{"compound": "rocksalt aluminium arsenide", "system": "substitutional Se impurity at the As site, site fraction 1/27", "method": "LAK", "remark": "doubtful: it includes the strain energy of another functional's geometry", "substitution energy E_sub [eV]": -0.9}
{"compound": "trigonal Si2CGe", "space_group": "No. 156", "system": "substitutional N impurity at the C site, site fraction 1/9", "method": "GGA-PBEsol", "remark": "doubtful: it includes the strain energy of another functional's geometry", "substitution energy E_sub [eV]": -0.4}
{"compound": "ThRh2Si2", "space_group": "I4/mmm", "system": "Bi substituting for Si, 1 in 10", "method": "SevenNet-l3i5 (machine-learned potential)", "substitution energy E_sub [eV]": 2.3}
{"compound": "SnReS4", "space_group": "P-6m2", "system": "Sb substituting for S (next to 3 Re), 1 in 16", "method": "MACE-MPA-0 (machine-learned potential)", "remark": "doubtful: it includes the strain energy of another functional's geometry", "substitution energy E_sub [eV]": 0.8}